First-principles data

Q: What does a learned potential, on a structure that the potential relaxed and DFT didn't give for Ti8OsCuBeTe (P-1, #2)?
A: The volume after relaxation with a machine-learning interatomic potential instead of DFT is 15.95 Å3/atom, the formation energy from a machine-learning potential on its own relaxed structure without DFT relaxation is -0.231 eV atom⁻¹ and the ΔE_MLIP vs. competing phases (MLIP-relaxed, not DFT-relaxed) is 97 meV/atom.

Task: estimate the a learned potential, on a structure that the potential relaxed and DFT didn't result for BaC2 (Cmcm, #63).
Answer: volume after relaxation with a machine-learning interatomic potential instead of DFT 21.21 Å3/atom, formation energy from a machine-learning potential on its own relaxed structure without DFT relaxation -0.033 eV atom⁻¹ and ΔE_MLIP vs. competing phases (MLIP-relaxed, not DFT-relaxed) 120 meV/atom
As measured, BaC2 (I4/mmm) has a formation enthalpy of -74.9 kJ/mol (298.15 K).